Calculated properties

Compound & Space group & Method & Formation energy [eV per atom] \\
\hline
Nb4ZnC2As & P-6m2, hexagonal & PBEsol & -0.58 \\